Simulation summary

PBE+D3(BJ) gives a 2D slab of monoclinic HfSnS$_{2}$Se$_{2}$ (C2/m, #12) (1-layer slab) an average distance from each atom to its closest neighbor of 2.609 Å, a thickness d from the bottommost to the topmost atom of 3.289 Å, a length of lattice vector a of 3.672 Å and a lattice constant b of 6.491 Å.
DFT-PBEsol gives the (100) surface of orthorhombic RuS$_{2}$ (Pnnm, #58) (6.8 Å thick) an average distance from each atom to its closest neighbor of 2.176 Å, a film thickness (nucleus to nucleus) of 6.173 Å and a min. internuclear distance of 2.108 Å.
DFT-PBE gives a (001)-oriented film of Ti (t ≈ 12 Å, outermost Ti atoms replaced with Fe) an average distance from each atom to its closest neighbor of 2.655 Å, a thickness d from the bottommost to the topmost atom of 9.146 Å and a distance from a substituent to the closest unsubstituted atom of the slab of 2.555 Å.
DFT-PBEsol predicts that the (010) surface of orthorhombic In$_{2}$AlAs$_{2}$Sb (Imm2, #44) (8.7 Å thick) has an average distance from each atom to its closest neighbor of 2.594 Å, a film thickness (nucleus to nucleus) of 7.152 Å and a min. internuclear distance of 2.509 Å.